Simulation summary

compound & space group & measured & theory & net magnetic moment μ [μ_B/atom] \\
\hline
MnB2 & No. 191 & saturation moment per atom = 0.0633 μB (AlB2 type) & AM05 & 0.00 \\